We ran PET-MAD-S 1.6 (machine-learned potential) on GeSb₂Se₄ (space group I4̄m2) and found that its average volume per atom is 26.3 Å³ per atom.
When Al₂GaBN₄ (space group Pm) is calculated with DFT-LDA, the mh* (harmonic average over directions) is 0.714 m_e.
We ran DFT-LDA on MnSnBi (space group Fmmm) (-1.5% biaxial strain in the (010) plane) and found that its average volume per atom is 20.6 Å³ per atom.
We ran DFT (PBEsol) on In2BAlN4 (space group I-4) (-2% biaxial strain in the (001) plane) and found that its average volume per atom is 10.9 Å³ per atom.